Relaxed structures from a DFT study of an O vacancy near the interface of Al2O3 on As-terminated In0.5Ga0.5As(001)

They can include metastable forms and reference structures, such as a clean host or a free molecule. Learned potentials proposed many of the starting structures, and made any amorphous part.

A periodic cell (Al58As56Ga24H4In24O80, charge +2), relaxed in HSE06:
246
Lattice="11.849 0 0 0 11.7451 0 -0.5169 -0.4714 31.2563" pbc="T T T"
As 8.042 2.141 0.193
As 4.215 4.832 0.218
As 0.692 0.858 0.265
As 0.761 6.768 0.303
H 5.317 5.863 0.415
As 8.041 7.935 0.391
As 10.768 5.153 0.707
As 9.62 9.821 0.681
Ga 2.67 -0.012 1.463
In 5.748 9.098 1.515
Ga 8.539 0.174 1.722
In 11.819 2.907 1.693
In 5.742 3.111 1.657
Ga 2.603 5.918 1.782
In 11.74 8.678 1.871
Ga 8.922 6.178 1.994
As 4.121 1.484 2.957
As 4.151 7.488 2.988
As 10.077 1.543 3.134
As 7.401 4.546 3.107
As 1.48 10.304 3.122
As 7.274 10.391 3.209
As 1.463 4.354 3.275
As 10.164 7.495 3.562
In 11.686 0.04 4.594
In 5.649 0.107 4.639
Ga 2.876 2.912 4.649
Ga 8.711 2.992 4.63
In 5.719 5.995 4.556
Ga 2.836 8.86 4.621
In 11.737 5.819 4.803
Ga 8.663 8.962 4.798
As 1.461 1.463 6.087
As 7.318 1.532 6.075
As 4.216 4.44 6.061
As 1.491 7.386 6.117
As 7.289 7.4 6.123
As 4.153 10.315 6.122
As 10.058 4.386 6.166
As 10.116 10.381 6.156
Ga 2.783 0.003 7.615
Ga 8.705 0.075 7.584
In 11.705 2.912 7.599
In 5.764 2.982 7.611
Ga 2.819 5.876 7.565
Ga 8.679 5.907 7.592
In 11.692 8.824 7.604
In 5.73 8.852 7.644
As 1.44 4.42 9.029
As 10.071 7.35 9.049
As 4.176 1.47 9.058
As 10.09 1.472 9.061
As 7.342 4.442 9.084
As 4.157 7.316 9.053
As 1.431 10.279 9.083
As 7.368 10.324 9.052
Ga 2.795 2.941 10.515
Ga 8.733 2.949 10.515
In 11.641 5.834 10.521
Ga 2.783 8.751 10.532
Ga 8.714 8.835 10.545
In 5.776 0.008 10.57
In 11.663 -0.013 10.553
In 5.712 5.866 10.58
As 1.401 1.503 11.97
As 7.383 1.515 12.007
As 10.099 4.331 12.026
As 4.146 4.353 12.048
As 1.376 7.289 11.985
As 7.327 7.343 11.992
As 4.214 10.173 11.958
As 10.102 10.265 12.041
Ga 2.806 -0.055 13.279
Ga 8.667 5.812 13.401
Ga 8.767 0.068 13.478
Ga 2.683 5.782 13.47
In -0.176 8.744 13.52
In -0.164 2.89 13.585
In 5.801 2.931 13.551
In 5.766 8.745 13.578
As 4.149 1.327 14.78
As 1.465 10.332 14.809
As 4.036 7.213 14.92
As 9.99 7.218 14.884
As 7.418 10.349 14.892
As 7.327 4.497 15.048
As 10.147 1.418 15.125
As 1.392 4.345 15.118
Ga 2.866 8.925 16.289
Ga 8.803 8.862 16.319
In 5.618 -0.138 16.363
Ga 2.793 2.631 16.38
Ga 8.706 2.987 16.453
In 11.533 5.843 16.495
In -0.059 -0.157 16.587
In 5.514 5.787 16.563
As 0.765 8.04 17.484
As 6.601 8.013 17.521
H 8.424 0.367 17.705
As 7.315 1.406 17.732
As 4.587 3.557 17.739
As 2.156 0.666 17.765
As 10.679 9.545 17.914
As 4.72 9.652 17.883
As 10.015 4.478 18.226
H 1.103 7.765 18.935
Al 3.005 3.835 19.452
O 9.515 11.418 19.74
Al -0.172 3.621 19.838
O 1.403 4.533 19.774
O 6.858 5.819 19.818
Al 6.887 7.752 19.917
O -0.037 1.828 19.976
Al 8.619 5.633 19.951
Al 1.557 0.94 20.088
Al 7.397 1.661 20.165
O 6.888 9.499 20.278
O 4.398 0.224 20.395
O 8.761 7.394 20.395
Al 10.346 0.946 20.488
O 9.082 2.233 20.496
Al 8.261 10.58 20.534
O 3.801 5.026 20.618
Al 5.535 10.695 20.612
O 6.008 2.686 20.733
O 2.706 2.39 20.772
O 7.033 0.08 20.901
Al 4.448 1.82 20.861
Al 5.456 5.638 20.872
Al 2.12 5.694 21.082
O 5.419 7.398 21.1
O 1.164 -0.253 21.288
O 2.624 7.372 21.477
O 11.112 3.75 21.559
O 8.724 4.878 21.586
O 0.381 6.272 21.592
Al 9.844 8.146 21.635
O -0.301 8.764 21.869
O 9.137 9.769 21.851
Al 9.298 3.231 21.957
Al 4.128 8.185 22.05
O 4.67 9.915 22.059
O 10.485 0.616 22.267
O 6.227 5.03 22.407
Al 1.067 7.698 22.442
Al 0.667 10.262 22.356
Al 6.138 3.245 22.473
O 1.907 4.568 22.527
O 4.383 2.509 22.594
O 7.747 2.47 22.612
Al 0.126 4.88 22.594
Al 2.642 3.005 22.737
Al 7.917 5.825 22.898
O 9.315 7.069 22.981
O 1.89 9.244 23.117
Al 9.725 10.731 23.198
Al 11.347 1.694 23.377
O 1.206 2.204 23.485
O 10.046 2.866 23.604
Al 4.735 10.827 23.634
O 5.872 0.597 23.782
O 4.104 7.622 23.776
O 11.428 10.658 23.797
O 8.423 -0.092 23.911
Al 7.453 1.371 23.954
O 1.255 7.058 24.114
O 3.519 0.385 24.228
O 7.114 7.004 24.164
O 6.125 3.029 24.349
O 11.404 5.022 24.284
O 8.318 4.785 24.373
O 6.032 9.831 24.425
Al 4.639 1.81 24.457
O 8.99 9.384 24.502
Al 8.803 7.661 24.584
Al 2.554 8.382 24.605
O 3.217 3.202 24.683
Al 9.931 4.152 24.8
Al 5.456 7.126 24.786
Al 7.616 10.384 24.892
O 3.697 9.847 24.991
Al 6.725 4.505 25.131
O -0.333 1.325 25.177
Al 1.541 2.4 25.305
O 5.205 5.402 25.277
Al 0.87 5.766 25.332
Al -0.148 11.296 25.392
O 8 1.523 25.716
Al 2.975 -0.38 25.784
Al 3.701 4.55 25.806
O 2.583 5.848 25.978
O 9.497 7.036 26.012
Al 5.216 9.747 26.109
O 1.312 10.671 26.064
O 1.003 3.803 26.228
Al 9.743 1.395 26.291
O 5.02 1.766 26.285
O 9.94 3.258 26.302
O 2.085 8.29 26.335
O 10.266 -0.361 26.416
O 2.416 1.273 26.376
O 5.454 7.964 26.352
O 7.003 10.394 26.553
Al 6.669 2.168 26.692
O 6.976 3.93 26.752
O 0.24 6.449 26.893
O 4.208 10.972 27.112
Al 10.616 7.351 27.263
O 3.779 3.794 27.433
Al 1.176 9.409 27.421
Al 3.614 1.983 27.515
Al 1.977 6.805 27.471
O 11.213 9.038 27.526
Al 1.114 3.912 28.03
Al 10.633 10.677 28.014
O 9.602 1.573 28.148
Al 9.856 3.301 28.05
Al 5.762 7.601 28.093
Al 7.528 10.142 28.193
O 7.028 1.975 28.393
Al 7.046 4.453 28.447
O 7.443 8.471 28.435
O 6.865 6.184 28.466
O 0.438 11.176 28.457
O 1.685 2.308 28.618
O 2.081 5.307 28.572
O 4.912 9.129 28.644
O 11.29 4.113 28.672
O 1.908 8.27 28.685
O 9.04 10.895 28.735
O 4.241 6.719 28.793
O 9.85 6.786 28.832
O 8.761 4.33 28.931
Al 4.815 11.055 28.871
O 4.385 1.208 28.963
Al 3.855 4.897 28.986
O 6.582 11.294 29.066
Al 8.135 0.749 29.186
O 5.571 3.928 29.279
Al 8.147 7.136 29.276
Al 0.975 0.882 29.352
Al 3.499 8.34 29.432
Al 5.734 2.17 29.678
Al 10.302 5.247 29.671
H 9.466 9.494 30.481
As 3.732 10.12 31.117

A periodic cell (Al58As56Ga24H4In24O80, charge +2), relaxed in HSE06:
246
Lattice="11.849 0 0 0 11.7451 0 -0.5169 -0.4714 31.2563" pbc="T T T"
As 0.996 0.843 0.026
As 8.217 2.252 0.246
As 4.306 4.869 0.192
As 0.84 6.746 0.28
H 5.372 5.922 0.446
As 8.141 7.868 0.443
As 10.867 5.099 0.657
As 9.696 9.79 0.671
Ga 2.764 11.705 1.424
In 0.158 2.812 1.521
In 5.882 9.023 1.549
Ga 8.652 0.179 1.724
In 5.812 3.106 1.658
Ga 2.676 5.891 1.774
In -0.025 8.649 1.859
Ga 9.051 6.103 2.002
As 4.213 1.447 2.939
As 4.232 7.45 2.99
As 10.24 1.532 3.068
As 7.486 4.515 3.108
As 1.581 10.27 3.093
As 1.526 4.294 3.221
As 7.381 10.382 3.207
As 10.261 7.459 3.56
In -0.069 -0.002 4.564
In 5.734 0.079 4.631
Ga 2.944 2.877 4.618
Ga 8.822 2.949 4.584
In 5.796 5.957 4.559
Ga 2.913 8.829 4.608
In -0.024 5.762 4.777
Ga 8.749 8.929 4.787
As 7.412 1.504 6.047
As 4.277 4.401 6.045
As 1.531 1.432 6.07
As 10.129 4.352 6.146
As 1.564 7.344 6.096
As 7.359 7.375 6.113
As 4.222 10.288 6.108
As 10.197 10.353 6.139
Ga 2.842 -0.032 7.599
Ga 8.771 0.038 7.566
In -0.088 2.869 7.582
In 5.832 2.938 7.583
Ga 2.878 5.836 7.552
Ga 8.737 5.868 7.574
In -0.094 8.778 7.582
In 5.785 8.816 7.631
As 4.23 1.437 9.039
As 1.485 4.386 9.013
As 4.204 7.283 9.042
As 10.12 7.316 9.033
As 7.417 10.295 9.036
As 10.137 1.44 9.051
As 7.389 4.408 9.066
As 1.479 10.243 9.067
In -0.151 -0.058 10.537
Ga 2.831 2.899 10.493
Ga 8.766 2.91 10.504
In -0.174 5.791 10.507
Ga 2.819 8.713 10.519
Ga 8.749 8.796 10.526
In 5.813 -0.034 10.557
In 5.747 5.821 10.565
As 4.239 10.142 11.95
As 1.422 1.471 11.954
As 7.406 1.482 12
As 4.169 4.312 12.03
As 10.122 4.298 12.019
As 1.401 7.253 11.973
As 7.353 7.308 11.975
As 10.122 10.232 12.027
Ga 2.815 -0.09 13.264
Ga 8.678 5.773 13.392
Ga 8.779 0.028 13.472
In 5.806 2.887 13.543
Ga 2.697 5.731 13.451
In -0.17 8.701 13.501
In -0.156 2.846 13.577
In 5.782 8.701 13.563
As 4.143 1.292 14.776
As 1.458 10.299 14.785
As 4.045 7.163 14.894
As 9.988 7.188 14.877
As 7.42 10.312 14.886
As 7.321 4.461 15.041
As 10.144 1.384 15.128
As 1.389 4.308 15.112
Ga 2.865 8.883 16.235
In 5.595 -0.195 16.349
Ga 8.796 8.828 16.319
Ga 2.777 2.589 16.377
Ga 8.682 2.947 16.454
In 11.518 5.806 16.489
In -0.065 -0.201 16.577
In 5.515 5.758 16.562
As 0.761 8.004 17.464
As 6.572 8.001 17.527
H 8.389 0.325 17.708
As 7.277 1.358 17.73
As 4.559 3.527 17.747
As 2.133 0.632 17.784
As 10.675 9.505 17.915
As 4.655 9.61 17.85
As 9.956 4.472 18.222
H 1.119 7.732 18.913
Al 2.951 3.828 19.427
O 9.441 11.413 19.733
Al -0.237 3.605 19.839
O 1.345 4.508 19.756
O 6.765 5.86 19.848
Al 8.535 5.651 19.925
Al 6.796 7.776 19.938
O -0.104 1.805 19.977
Al 1.481 0.904 20.096
Al 7.327 1.641 20.165
O 6.789 9.518 20.331
O 4.372 0.196 20.398
O 8.685 7.408 20.397
Al 10.267 0.943 20.487
O 9.002 2.227 20.497
Al 8.199 10.576 20.54
O 3.73 5.034 20.6
O 5.943 2.667 20.721
Al 4.384 1.8 20.844
O 2.636 2.366 20.781
Al 5.509 10.729 20.799
Al 5.367 5.668 20.902
O 7.005 0.087 20.992
Al 2.055 5.681 21.063
O 5.319 7.429 21.165
O 1.129 -0.275 21.328
O 8.646 4.872 21.548
O 0.312 6.248 21.544
O 2.564 7.364 21.528
O 11.045 3.734 21.558
Al 9.802 8.15 21.614
O -0.335 8.768 21.848
O 9.088 9.767 21.843
Al 9.202 3.228 21.948
Al 4.035 8.25 22.111
O 4.612 9.965 22.22
O 10.408 0.628 22.265
O 6.152 5.014 22.403
Al 0.971 7.668 22.402
Al 0.625 10.249 22.407
Al 6.05 3.231 22.464
O 1.843 4.553 22.498
O 4.325 2.485 22.583
O 7.649 2.456 22.635
Al 0.06 4.873 22.588
Al 2.575 2.978 22.675
Al 7.875 5.835 22.853
O 9.338 7.045 22.954
O 1.828 9.191 23.212
Al 9.645 10.755 23.183
Al 11.236 1.728 23.386
O 1.106 2.265 23.517
O 9.927 2.891 23.584
O 11.338 10.637 23.782
O 8.353 -0.08 23.946
O 4.014 7.759 23.882
Al 4.733 10.837 23.866
O 5.809 0.559 23.952
Al 7.376 1.387 24.018
O 7.101 7.05 24.018
O 3.374 0.439 24.132
O 1.103 6.935 24.059
O 8.234 4.805 24.341
O 11.331 4.976 24.281
O 6.026 3.003 24.369
Al 4.551 1.816 24.51
Al 8.785 7.665 24.533
O 8.958 9.389 24.483
O 6.034 9.687 24.479
Al 2.35 8.107 24.596
O 3.2 3.294 24.661
Al 5.484 7.186 24.708
Al 9.833 4.162 24.788
Al 7.586 10.368 24.927
O 11.262 1.308 25.14
Al 6.642 4.505 25.075
O 5.16 5.455 25.154
Al 1.572 2.595 25.25
Al 0.78 5.687 25.373
Al -0.321 11.306 25.377
O 3.968 10.342 25.579
Al 2.748 -0.158 25.71
O 7.906 1.559 25.772
Al 3.688 4.647 25.802
O 2.562 5.982 25.914
O 9.453 7.042 25.979
O 1.206 10.764 25.957
O 1.004 3.945 26.222
O 2.318 1.444 26.298
Al 9.666 1.415 26.282
O 9.898 3.297 26.295
O 5.655 7.833 26.313
O 1.972 8.4 26.265
Al 5.369 9.601 26.302
O 10.124 -0.372 26.439
O 4.923 1.672 26.395
O 7.005 10.41 26.614
O 6.886 3.981 26.701
Al 6.569 2.211 26.766
O 0.201 6.497 26.884
Al 10.568 7.4 27.228
O 3.823 3.89 27.42
Al 1.91 6.919 27.434
Al 1.096 9.562 27.406
O 11.132 9.076 27.49
Al 3.502 1.991 27.697
Al 9.945 3.325 28.042
Al 10.526 10.709 28.039
O 9.611 1.613 28.144
Al 1.208 3.987 28.063
Al 5.856 7.622 28.06
O 4.853 9.331 28.1
O 3.081 0.013 28.285
Al 7.164 4.567 28.344
O 7.052 6.299 28.326
Al 7.356 10.281 28.33
O 0.393 11.115 28.355
O 7.08 2.205 28.456
O 2.153 5.441 28.531
O 1.824 2.384 28.569
O 1.944 8.396 28.603
O 11.371 4.166 28.653
O 7.309 8.615 28.695
O 4.364 6.892 28.817
O 9.874 6.874 28.838
O 8.929 10.981 28.794
O 8.855 4.399 28.872
Al 3.951 5.04 28.96
O 6.425 -0.215 29.061
Al 1.507 0.635 29.062
Al 8.145 0.903 29.206
Al 3.594 8.578 29.19
Al 4.631 -0.137 29.293
O 4.518 1.684 29.251
O 5.704 4.254 29.289
Al 8.188 7.24 29.321
Al 10.35 5.308 29.637
Al 5.897 2.567 29.831
H 9.554 9.408 30.464
As 3.922 10.051 31.134

A periodic cell (Al58As56Ga24H4In24O80, charge +1, net moment 1 μB), relaxed in HSE06:
246
Lattice="11.849 0 0 0 11.7451 0 -0.5169 -0.4714 31.2563" pbc="T T T"
As 7.948 2.09 0.228
As 4.136 4.744 0.199
As 8.08 7.825 0.191
As 0.605 0.887 0.332
H 5.231 5.787 0.349
As 10.604 4.982 0.372
As 0.65 6.594 0.442
As 9.547 9.768 0.6
In 5.64 8.889 1.204
Ga 2.604 0.138 1.521
Ga 8.445 0.069 1.734
In 5.725 3.036 1.658
In 11.618 2.969 1.678
Ga 2.569 5.797 1.827
Ga 8.954 6.069 1.834
In 11.64 8.703 1.823
As 4.1 7.423 2.946
As 4.082 1.504 3.036
As 9.995 1.461 3.125
As 7.37 4.524 3.066
As 7.118 10.209 3.075
As 1.465 10.259 3.072
As 1.382 4.258 3.295
As 10.111 7.405 3.476
In 5.679 5.946 4.517
In 5.625 -0.006 4.58
In 11.644 -0.027 4.553
Ga 8.638 2.937 4.593
Ga 2.789 8.794 4.586
Ga 2.822 2.89 4.699
Ga 8.592 8.889 4.689
In 11.683 5.78 4.772
As 7.26 1.456 6.04
As 1.401 1.398 6.083
As 10.003 4.334 6.134
As 4.18 4.42 6.071
As 1.438 7.338 6.101
As 7.25 7.348 6.089
As 4.102 10.255 6.097
As 10.047 10.304 6.09
Ga 8.667 0.013 7.538
Ga 2.736 -0.056 7.596
In 5.721 2.917 7.581
In 11.649 2.867 7.573
Ga 2.777 5.844 7.558
Ga 8.634 5.855 7.561
In 5.693 8.8 7.609
In 11.63 8.781 7.566
As 4.131 1.418 9.042
As 10.044 1.415 9.035
As 1.396 4.371 9.01
As 4.121 7.279 9.045
As 10.027 7.301 9.03
As 7.329 10.275 9.028
As 7.3 4.385 9.059
As 1.38 10.223 9.064
In 11.63 -0.051 10.533
In 5.744 -0.036 10.548
Ga 2.758 2.898 10.496
Ga 8.697 2.901 10.491
In 11.607 5.793 10.501
Ga 2.745 8.712 10.519
Ga 8.676 8.791 10.523
In 5.679 5.818 10.558
As 4.179 10.139 11.947
As 1.37 1.463 11.961
As 7.349 1.474 11.994
As 4.115 4.31 12.036
As 10.069 4.286 12.009
As 1.346 7.243 11.977
As 7.293 7.299 11.979
As 10.068 10.227 12.024
Ga 2.784 -0.083 13.276
Ga 8.643 5.772 13.385
Ga 8.741 0.035 13.465
In 5.776 2.896 13.543
Ga 2.659 5.739 13.464
In -0.203 8.712 13.502
In -0.185 2.861 13.576
In 5.734 8.711 13.563
As 4.131 1.297 14.787
As 1.435 10.301 14.796
As 4.013 7.175 14.913
As 9.965 7.182 14.868
As 7.391 10.317 14.88
As 7.31 4.462 15.044
As 10.127 1.39 15.119
As 1.372 4.306 15.123
Ga 8.772 8.825 16.3
Ga 2.851 8.905 16.27
In 5.608 -0.167 16.37
Ga 2.774 2.586 16.401
Ga 8.696 2.961 16.46
In 11.513 5.822 16.489
In -0.08 -0.184 16.584
In 5.509 5.764 16.559
As 0.739 8.024 17.472
As 6.582 7.995 17.527
H 8.437 0.335 17.709
As 4.574 3.544 17.744
As 2.131 0.621 17.776
As 7.329 1.373 17.757
As 10.643 9.519 17.891
As 4.688 9.624 17.872
As 10.012 4.49 18.255
H 1.069 7.744 18.925
Al 3.025 3.911 19.461
O 9.578 -0.282 19.77
O 1.422 4.61 19.793
Al -0.154 3.692 19.881
O 6.89 5.863 19.853
Al 6.921 7.797 19.929
O -0.001 1.901 20.006
Al 8.647 5.668 19.996
Al 1.58 1 20.1
Al 7.473 1.688 20.191
O 6.934 9.559 20.249
O 4.494 0.285 20.363
O 8.794 7.44 20.414
Al 10.4 0.992 20.528
O 9.137 2.279 20.553
O 3.835 5.107 20.604
Al 8.324 10.618 20.555
O 2.766 2.458 20.704
O 6.1 2.728 20.738
Al 5.616 10.766 20.66
Al 4.511 1.894 20.805
Al 5.489 5.694 20.906
O 7.113 0.12 20.959
Al 2.147 5.783 21.085
O 5.459 7.457 21.125
O 1.165 -0.184 21.304
O 2.647 7.463 21.458
O 11.153 3.817 21.607
O 8.747 4.902 21.625
O 0.412 6.333 21.646
Al 9.86 8.191 21.677
O -0.284 8.832 21.877
O 9.15 9.816 21.904
Al 9.349 3.269 22.036
Al 4.154 8.26 22.051
O 4.739 9.978 22.074
O 10.522 0.656 22.306
O 6.251 5.059 22.437
Al 1.099 7.793 22.437
Al 0.674 10.34 22.392
O 4.43 2.568 22.544
Al 6.191 3.259 22.49
O 2.003 4.698 22.541
O 7.809 2.497 22.685
Al 2.723 3.121 22.711
Al 0.202 4.921 22.653
Al 7.939 5.83 22.947
O 9.296 7.105 22.999
O 1.95 9.342 23.092
Al 9.757 10.783 23.249
Al 11.445 1.765 23.346
O 1.27 2.346 23.312
Al 4.794 10.896 23.646
O 10.133 2.921 23.686
O 5.896 0.663 23.777
O 4.118 7.667 23.763
O 11.433 10.648 23.857
O 8.475 -0.059 24.028
Al 7.481 1.399 24.026
O 1.25 7.244 24.142
O 3.544 0.419 24.221
O 7.115 6.989 24.242
O -0.398 5.109 24.335
O 6.126 3.058 24.355
O 8.332 4.783 24.419
Al 4.643 1.854 24.46
O 6.114 9.939 24.454
O 3.246 3.195 24.65
Al 8.832 7.654 24.631
Al 2.599 8.492 24.615
O 9.054 9.378 24.564
Al 5.425 7.107 24.792
Al 9.982 4.206 24.908
O 0.028 1.302 25.014
O 3.778 9.899 24.963
Al 7.707 10.38 24.989
Al 6.7 4.531 25.139
Al 1.571 2.305 25.212
O 5.141 5.398 25.297
Al 0.816 6.013 25.348
Al -0.075 -0.374 25.425
Al 3.033 -0.387 25.789
O 7.929 1.56 25.822
Al 3.618 4.522 25.82
O 2.484 5.799 25.956
O 9.632 6.933 25.954
Al 5.311 9.767 26.094
O 1.373 10.635 26.051
O 0.995 3.622 26.202
O 4.949 1.815 26.301
O 5.389 7.995 26.329
O 2.443 1.215 26.366
O 2.279 8.321 26.387
O 10.409 -0.029 26.538
O 9.891 3.354 26.454
Al 9.551 1.571 26.618
O 7.115 10.216 26.643
Al 6.572 2.196 26.765
O 6.834 3.958 26.778
O 0.31 6.641 26.946
O 4.317 10.9 27.14
Al 10.585 7.513 27.277
O 11.259 9.181 27.408
Al 1.243 9.41 27.431
O 3.506 3.738 27.469
Al 2.182 6.837 27.496
Al 3.53 1.909 27.576
Al 1.14 3.673 27.924
Al 5.305 7.445 28.014
Al 10.735 10.77 28.048
O 3.907 6.39 28.228
Al 9.737 3.62 28.295
O 8.504 8.346 28.279
Al 7.803 9.911 28.254
O 6.88 1.827 28.422
O 9.402 1.85 28.389
Al 6.802 4.687 28.38
O 6.669 6.428 28.417
O 0.564 11.138 28.521
O 1.79 2.169 28.669
O -0.46 4.05 28.668
O 1.714 5.265 28.68
O 9.139 11.03 28.732
O 8.503 4.784 28.779
O 10.344 6.668 28.835
O 1.903 8.303 28.761
O 4.82 8.925 28.838
Al 4.905 10.977 28.901
O 4.388 1.142 28.972
Al 3.676 4.774 28.989
Al 8.475 6.761 29.08
O 6.689 11.012 29.103
Al 8.048 0.698 29.236
O 5.445 3.934 29.216
Al -0.071 5.687 29.317
Al 1.087 0.784 29.489
Al 5.663 2.179 29.704
Al 3.311 8.564 29.832
H 9.485 9.505 30.44
As 3.773 10.495 31.186

A periodic cell (Al58As56Ga24H4In24O80, charge +1, net moment 1 μB), relaxed in HSE06:
246
Lattice="11.849 0 0 0 11.7451 0 -0.5169 -0.4714 31.2563" pbc="T T T"
As 4.478 10.757 0.141
As 7.949 2.089 0.217
As 4.147 4.732 0.201
As 8.115 7.795 0.249
As 0.813 0.821 0.29
H 5.238 5.786 0.332
As 10.676 4.962 0.393
As 0.695 6.599 0.458
As 9.588 9.748 0.611
In 5.85 8.893 1.495
Ga 2.724 0.029 1.57
In 11.764 2.906 1.61
Ga 8.53 0.074 1.735
In 5.769 3.033 1.681
In 11.686 8.698 1.85
Ga 2.616 5.779 1.852
Ga 9.022 6.043 1.864
As 4.168 7.379 3.001
As 4.152 1.479 3.066
As 10.094 1.467 3.097
As 7.428 4.509 3.086
As 1.516 10.224 3.125
As 7.292 10.265 3.222
As 1.434 4.23 3.305
As 10.175 7.387 3.506
In 5.689 0.013 4.646
In 11.699 -0.036 4.568
Ga 8.718 2.921 4.587
In 5.748 5.91 4.566
Ga 2.845 8.768 4.623
Ga 2.884 2.874 4.713
In 11.745 5.756 4.789
Ga 8.706 8.868 4.778
As 1.457 1.388 6.099
As 7.345 1.463 6.073
As 4.236 4.394 6.104
As 1.498 7.309 6.129
As 7.31 7.334 6.126
As 4.159 10.242 6.122
As 10.058 4.32 6.15
As 10.138 10.305 6.15
Ga 2.788 -0.067 7.615
Ga 8.727 0.007 7.574
In 5.786 2.905 7.612
In 11.703 2.854 7.589
Ga 2.832 5.823 7.586
Ga 8.689 5.838 7.587
In 5.747 8.79 7.637
In 11.708 8.762 7.605
As 1.441 4.359 9.032
As 10.078 7.291 9.05
As 4.182 1.408 9.06
As 10.097 1.415 9.063
As 7.351 4.381 9.089
As 4.169 7.27 9.067
As 1.439 10.218 9.095
As 7.377 10.27 9.051
Ga 2.802 2.887 10.512
Ga 8.742 2.895 10.516
In 11.649 5.781 10.521
Ga 2.795 8.703 10.543
Ga 8.721 8.783 10.54
In -0.175 -0.061 10.553
In 5.786 -0.046 10.569
In 5.722 5.812 10.581
As 1.407 1.459 11.977
As 7.385 1.471 12.01
As 4.149 4.306 12.049
As 10.105 4.285 12.03
As 1.382 7.239 11.99
As 7.331 7.299 11.995
As 4.22 10.133 11.97
As 10.104 10.224 12.039
Ga 2.815 -0.09 13.289
Ga 8.674 5.771 13.401
Ga 8.773 0.032 13.479
Ga 2.688 5.734 13.476
In -0.172 8.705 13.512
In -0.155 2.854 13.591
In 5.806 2.892 13.555
In 5.771 8.705 13.583
As 4.152 1.299 14.793
As 1.457 10.3 14.804
As 4.036 7.175 14.922
As 9.991 7.187 14.879
As 7.421 10.318 14.893
As 10.147 1.391 15.132
As 1.394 4.308 15.133
As 7.329 4.466 15.051
Ga 8.799 8.828 16.316
Ga 2.867 8.902 16.276
In 5.626 -0.165 16.369
Ga 2.787 2.584 16.404
Ga 8.71 2.969 16.465
In 11.532 5.823 16.498
In -0.064 -0.187 16.589
In 5.522 5.761 16.569
As 0.762 8.021 17.485
As 6.594 7.999 17.522
H 8.436 0.349 17.716
As 7.327 1.386 17.75
As 2.141 0.623 17.778
As 4.574 3.547 17.755
As 10.669 9.519 17.908
As 4.701 9.63 17.871
As 10 4.503 18.246
H 1.097 7.742 18.936
Al 3.001 3.915 19.452
O 9.554 -0.281 19.755
O 1.396 4.614 19.777
O 6.864 5.867 19.843
Al -0.177 3.693 19.869
Al 6.898 7.802 19.925
O -0.028 1.903 19.982
Al 8.622 5.676 19.984
Al 1.554 1.002 20.09
Al 7.439 1.7 20.182
O 6.91 9.562 20.243
O 4.463 0.292 20.353
O 8.767 7.445 20.408
Al 10.37 1 20.508
O 9.106 2.288 20.531
Al 8.294 10.627 20.54
O 3.805 5.114 20.594
Al 5.584 10.767 20.638
O 2.734 2.464 20.696
O 6.066 2.738 20.725
Al 4.479 1.9 20.796
O 7.081 0.127 20.939
Al 5.46 5.7 20.892
Al 2.116 5.789 21.071
O 5.429 7.462 21.111
O 1.13 -0.182 21.289
O 2.615 7.468 21.446
O 11.126 3.813 21.593
O 8.721 4.909 21.611
O 0.379 6.339 21.628
Al 9.829 8.199 21.672
O -0.317 8.834 21.873
O 9.12 9.826 21.889
Al 9.314 3.273 22.019
Al 4.123 8.263 22.04
O 4.705 9.982 22.053
O 10.481 0.68 22.287
O 6.221 5.067 22.421
Al 1.068 7.794 22.432
Al 0.642 10.343 22.38
O 4.399 2.579 22.532
Al 6.157 3.269 22.477
O 1.966 4.702 22.525
Al 0.166 4.929 22.633
O 7.773 2.5 22.663
Al 2.689 3.127 22.703
Al 7.906 5.84 22.929
O 9.262 7.111 22.992
O 1.91 9.342 23.084
Al 9.722 10.802 23.228
Al 11.403 1.784 23.333
O 1.234 2.348 23.302
Al 4.762 10.904 23.624
O 10.089 2.936 23.671
O 5.863 0.674 23.767
O 4.084 7.671 23.75
O 11.397 10.678 23.83
O 8.44 -0.047 24.014
Al 7.445 1.41 24.012
O 1.228 7.232 24.133
O 3.514 0.43 24.186
O 7.077 6.995 24.231
O 6.094 3.074 24.34
O 11.418 5.113 24.315
Al 4.608 1.866 24.445
O 8.296 4.793 24.397
O 6.089 9.942 24.423
O 9.024 9.381 24.545
O 3.207 3.216 24.628
Al 8.792 7.659 24.623
Al 2.562 8.498 24.61
Al 5.387 7.117 24.783
Al 9.942 4.225 24.888
O 3.744 9.901 24.938
O -0.034 1.342 25.015
Al 7.679 10.385 24.969
Al 6.667 4.551 25.119
Al 1.528 2.328 25.196
O 5.107 5.409 25.283
Al 0.808 5.981 25.333
Al -0.127 -0.344 25.399
Al 3.002 -0.371 25.752
O 7.881 1.584 25.805
Al 3.59 4.532 25.808
O 2.475 5.825 25.957
O 9.563 6.919 25.956
O 1.33 10.661 25.989
Al 5.288 9.779 26.061
O 0.968 3.66 26.187
O 2.411 1.234 26.323
O 4.907 1.866 26.287
O 5.342 8.004 26.321
O 9.848 3.376 26.434
O 2.227 8.352 26.39
O 10.323 -0.028 26.482
Al 9.506 1.589 26.587
O 7.087 10.209 26.619
Al 6.53 2.235 26.749
O 6.805 3.995 26.764
O 0.281 6.621 26.915
O 4.353 10.99 27.042
Al 10.575 7.479 27.241
O 11.169 9.17 27.319
Al 1.15 9.469 27.388
O 3.476 3.759 27.457
Al 2.125 6.859 27.494
Al 3.479 1.931 27.557
Al 1.086 3.658 27.922
Al 5.223 7.474 28.016
Al 10.622 10.749 27.977
Al 9.681 3.635 28.27
O 3.834 6.421 28.262
O 8.401 8.372 28.341
Al 7.718 9.933 28.252
O 6.837 1.875 28.41
O 9.346 1.865 28.357
Al 6.752 4.723 28.367
O 6.595 6.46 28.442
O 0.439 11.1 28.431
O 1.773 2.144 28.618
O 11.334 4.048 28.655
O 1.662 5.25 28.688
O 1.758 8.323 28.747
O 9.064 11.043 28.712
O 8.455 4.811 28.777
O 10.31 6.682 28.824
O 4.712 8.992 28.764
Al 4.834 11.085 28.823
O 4.36 1.185 28.972
Al 3.615 4.787 28.974
Al 8.428 6.778 29.083
O 6.612 11.064 29.066
Al 7.998 0.725 29.201
O 5.403 3.967 29.208
Al -0.127 5.67 29.343
Al 1.273 0.609 29.386
Al 3.096 9.113 29.557
Al 5.636 2.225 29.701
H 9.501 9.47 30.441
